Calculated properties

| formula | space group | case | functional | surface energy σ [J/m²] |
|---|---|---|---|---|
| NaLi2Sb | Fm-3m | (110) surface plane, 16.7 Å slab | r2SCAN meta-GGA | 0.5 |
| Pd2NiAu3Sn6 | C2/m | (110) surface plane, 4.0 Å slab | r2SCAN meta-GGA | 0.8 |
| Pd4Al | P213 | (001) surface plane, 13.2 Å slab | r2SCAN meta-GGA | 1.7 |
| NaLiBe2As2 | P-3m1 | (11-20) surface, 7.6 Å film | PET-OMAD-S+D3(BJ) (machine-learned potential) | 0.9 |
| Cs2PuO2Cl4 | C2/m | (001) surface, 17.7 Å film | PET-OMat-S (machine-learned potential) | 0.0 |
| ScCuSe2 | C2/m | (110) surface plane, 11.1 Å slab | r2SCAN meta-GGA | 0.6 |
| InAl2As3 | Cc | (010) surface, 6.2 Å film | HSE06 hybrid DFT | 0.7 |
| Pd3Se | Cmcm | (100) surface plane, 3.8 Å slab | r2SCAN meta-GGA | 1.4 |
| Y4RuCu3 | P4/mmm | (110) surface plane, 4.8 Å slab | DFT (PBEsol) | 1.2 |
| MgB4 | Pnma | (001) surface plane, 11.1 Å slab | r2SCAN meta-GGA | 2.4 |
| ordered In0.25Al0.75P | Cm | (010) surface plane, 7.9 Å slab | HSE06 hybrid DFT | 0.8 |
| Co3Pt4Ni | I4/mmm | (100) surface plane, 9.4 Å slab | MACE-MPA-0 (machine-learned potential) | 2.1 |
| Ti4AuInC2 | P-6m2 | (11-20) surface, 7.7 Å film | r2SCAN meta-GGA | 2.2 |
| IrCo6Ni5 | Immm | (001) surface plane, 10.4 Å slab | PET-OMat-S (machine-learned potential) | 2.5 |
| CaRuIrSi2 | I-4m2 | (100) surface plane, 4.1 Å slab | r2SCAN meta-GGA | 2.0 |
| MgRh2Si | Cmcm | (001) surface plane, 7.0 Å slab | r2SCAN meta-GGA | 2.0 |